Sc$_2$N (P6$_3$mc, #186), (11$\bar{2}$0) face, thickness t = 9.6 Å; optB88-vdW; N(E) within ~0.2 eV of E$_F$ 0.966 states/eV per atom
TlCuF3 (I4/mcm), (100) surface, 11.9 Å film; r²SCAN+rVV10+SOC; N(E) within ~0.2 eV of E$_F$ 0.257 states/eV per atom
CaAuZn2 (Cmcm); HSE06; N(E) within ~0.2 eV of E$_F$ 0.466 states/eV per atom
ZrNiBi (Cmcm), sheet, 1 layer; r²SCAN+rVV10; N(E) within ~0.2 eV of E$_F$ 0.532 states/eV per atom
TiTa$_4$W$_5$ (P4/mmm, #123), (101) face, thickness t = 9.4 Å; r²SCAN; N(E) within ~0.2 eV of E$_F$ 0.802 states/eV per atom
TiMo$_4$ (R$\bar{3}$m, #166), (0001) face, thickness t = 18.1 Å; PBEsol; N(E) within ~0.2 eV of E$_F$ 0.652 states/eV per atom
FeAuSb$_4$ (P2$_1$/c, #14), (010) face, thickness t = 6.4 Å; PBEsol; N(E) within ~0.2 eV of E$_F$ 0.744 states/eV per atom; degree of spin polarisation around E$_F$ -24.47 %; max. atomic spin moment m$_s$ 0.499 μB
Ta (Im$\bar{3}$m, #229), (311) face, thickness t = 3.5 Å; vdW-DF2; N(E) within ~0.2 eV of E$_F$ 1.474 states/eV per atom
ScGe (Pnma, #62); HSE06; N(E) within ~0.2 eV of E$_F$ 0.343 states/eV per atom
NbCu$_2$ (I4/mmm, #139), (101) face, thickness t = 10.5 Å; r²SCAN+SOC; N(E) within ~0.2 eV of E$_F$ 0.620 states/eV per atom
LaPtGe3 (P2/m), (100) surface, 4.2 Å film; r²SCAN; N(E) within ~0.2 eV of E$_F$ 0.551 states/eV per atom
SrCa$_2$Zn$_2$ (I4/mmm, #139), (100) face, thickness t = 7.4 Å; r²SCAN; N(E) within ~0.2 eV of E$_F$ 0.750 states/eV per atom
La$_2$Pt$_2$Au (P4/mbm, #127); vdW-DF-cx (remark: doubtful); N(E) within ~0.2 eV of E$_F$ 0.515 states/eV per atom
BaNiGe$_2$ (R$\bar{3}$m, #166), (11$\bar{2}$0) face, thickness t = 8.1 Å; HSEsol+SOC; N(E) within ~0.2 eV of E$_F$ 0.434 states/eV per atom
rock-salt AmP, (110) face, thickness t = 10.0 Å; PBEsol+SOC; N(E) within ~0.2 eV of E$_F$ 1.818 states/eV per atom; max. atomic spin moment m$_s$ 5.956 μB; largest magnitude of the atomic orbital moment μ$_L$ 1.191 μB
PdAg$_2$ (Pnma, #62), (001) face, thickness t = 13.6 Å; HSE06; N(E) within ~0.2 eV of E$_F$ 0.244 states/eV per atom
Ni6SnTe2 (I4mm); mBEEF; N(E) within ~0.2 eV of E$_F$ 0.610 states/eV per atom
K$_2$Pd$_2$CoS$_4$ (Fmmm, #69), (110) face, thickness t = 7.9 Å; LDA; N(E) within ~0.2 eV of E$_F$ 0.655 states/eV per atom; degree of spin polarisation around E$_F$ -83.96 %; max. atomic spin moment m$_s$ 1.430 μB
La3B4 (Immm); r²SCAN; N(E) within ~0.2 eV of E$_F$ 0.663 states/eV per atom
Hf$_3$Rh$_2$CuGaAl$_2$ (Amm2, #38), (010) face, thickness t = 6.2 Å; r²SCAN (remark: doubtful); N(E) within ~0.2 eV of E$_F$ 0.799 states/eV per atom
YInBi2, (110) film, about 9 Å thick, with Sc for the outermost Y; r²SCAN (remark: doubtful); N(E) within ~0.2 eV of E$_F$ 0.500 states/eV per atom
CaIrSn$_3$ (I4mm, #107), (100) face, thickness t = 7.1 Å; r²SCAN+SOC (remark: doubtful: the cells may differ in a second way, such as a distortion that only some of them made, so their differences needn't come from the stated change); N(E) within ~0.2 eV of E$_F$ 0.555 states/eV per atom
Ti$_2$Co$_6$B (Fm$\bar{3}$m, #225), (111) face, thickness t = 8.4 Å; r²SCAN (remark: doubtful); N(E) within ~0.2 eV of E$_F$ 0.660 states/eV per atom; degree of spin polarisation around E$_F$ -51.91 %; max. atomic spin moment m$_s$ 1.387 μB
AgCuGa$_4$ (P4/mmm, #123), (101) face, thickness t = 6.8 Å; r²SCAN; N(E) within ~0.2 eV of E$_F$ 0.422 states/eV per atom
Ti$_5$Nb (Amm2, #38); r²SCAN+D3(BJ)-ATM; N(E) within ~0.2 eV of E$_F$ 1.188 states/eV per atom
Pd$_6$Ag$_5$Bi (Cmmm, #65), (010) face, thickness t = 6.2 Å; PBEsol (remark: doubtful); N(E) within ~0.2 eV of E$_F$ 0.295 states/eV per atom
Ta$_5$Mo (Cmmm, #65), (010) face, thickness t = 13.8 Å; PBEsol; N(E) within ~0.2 eV of E$_F$ 1.188 states/eV per atom
SrPtZn (P$\bar{6}$m2, #187), (11$\bar{2}$0) face, thickness t = 4.3 Å; r²SCAN (remark: doubtful); N(E) within ~0.2 eV of E$_F$ 0.345 states/eV per atom
CaAu$_2$Al (R$\bar{3}$m, #166), (11$\bar{2}$0) face, thickness t = 6.7 Å; r²SCAN+D3(BJ)-ATM (remark: doubtful); N(E) within ~0.2 eV of E$_F$ 0.398 states/eV per atom
MnFe$_2$PdNi$_2$ (P4mm, #99); PBEsol; N(E) within ~0.2 eV of E$_F$ 0.799 states/eV per atom; degree of spin polarisation around E$_F$ -42.59 %; G$_{VRH}$ 82.80 GPa; Young's modulus E in the Hill approximation 215.0 GPa; C11 301.5 GPa; C12 52.54 GPa
W$_4$Mo$_4$Cr (Fmmm, #69), (010) face, thickness t = 18.7 Å; vdW-DF-C09; N(E) within ~0.2 eV of E$_F$ 0.695 states/eV per atom
TiVC (R3m, #160), (11$\bar{2}$0) face, thickness t = 4.5 Å; PBEsol; N(E) within ~0.2 eV of E$_F$ 0.949 states/eV per atom